{"formula": "Cu8YMg3", "sg": "P1, No. 1", "case": "neutral Mg-on-Cu antisite defect (site 1 of 4), simulation box of 36 atoms", "xc": "optB88-vdW", "density of states N(E) averaged over approximately E_F ± 0.4 eV [states/eV per atom]": 0.442}
{"formula": "WNbSi2C4(11-20) surface", "sg": "P3m1, No. 156", "case": "6.3 Å thick", "xc": "PET-OMat-S (machine-learned potential)", "surface energy per unit area [J/m2]": 1.8}
{"formula": "pyrite-type PbO2", "xc": "hybrid DFT (HSE06)", "remark": "doubtful: it includes the strain energy of another functional's geometry", "ΔH_f [eV per atom]": -0.7, "experimental value": "PbO2 (plattnerite, P42/mnm): formation enthalpy -277.4 kJ/mol, or -0.9584 eV/atom (298.15 K)"}
{"formula": "Zn4Cu3Pt", "sg": "Pmma, No. 51", "case": "Ga-for-Zn substitution (site 2 of 2), 1/16 substitution", "xc": "r²SCAN+SOC", "remark": "doubtful: it includes the strain energy of another functional's geometry", "substitution energy E_sub [eV]": 0.0}
{"formula": "ordered Sn0.1875Ge0.4375Si0.375", "sg": "R3m, No. 160", "case": "neutral Ge self-interstitial, 48 atoms per supercell, pure elements as reference", "xc": "hybrid DFT (HSE06)", "remark": "doubtful: it includes the strain energy of another functional's geometry", "defect formation enthalpy ΔH_f [eV]": 3.2}
{"formula": "Fe5Co4", "sg": "I4/mmm", "xc": "DFT (r2SCAN)", "unit-cell parameter a [Å]": 8.529, "c [Å]": 2.823, "crystallographic density D_x [g cm⁻³]": 8.326, "mean NN distance [Å]": 2.443, "shortest interatomic distance d_min [Å]": 2.441}
{"formula": "ZnHf4N2S", "sg": "P-6m2, No. 187", "case": "neutral N self-interstitial, simulation box of 32 atoms", "xc": "DFT (LDA)", "density of states N(E) averaged over approximately E_F ± 0.4 eV [states/eV per atom]": 0.311}
{"formula": "CuAuBa2", "sg": "Pmc2_1, No. 26", "case": "Pd-for-Au substitution, 1/8 substitution", "xc": "DFT (r2SCAN)", "unit-cell parameter a [Å]": 4.700, "b lattice parameter [Å]": 6.452, "c [Å]": 8.616, "⟨d⟩ from the doped site to its 2 NNs [Å]": 2.660, "change in cell volume per atom [%]": -0.692}
{"formula": "ordered Cu2Si0.25Ge0.75", "sg": "I4mm, No. 107", "xc": "PET-OMAD-S (machine-learned potential)", "highest zone-center phonon frequency of the computed cell [cm-1]": 307.5, "energy of mixing ΔE_mix (reference states: Cu2Ge and Cu2Si, both in space group P4/nmm) [meV/atom]": 3.775}
{"formula": "MgTl2SiTe4", "sg": "I-42m", "xc": "DFT (r2SCAN)", "K_0 [GPa]": 24}
{"formula": "Ni4CaSi6(001) surface", "sg": "I-42m, No. 121", "case": "8.4 Å thick", "xc": "r²SCAN+rVV10", "remark": "doubtful", "density of states N(E) averaged over approximately E_F ± 0.2 eV [states/eV per atom]": 0.398}
{"formula": "GaIn4As4Sb", "sg": "Cm, No. 8", "xc": "DFT (r2SCAN)", "unit-cell parameter a [Å]": 14.29, "b lattice parameter [Å]": 4.319, "c [Å]": 10.58}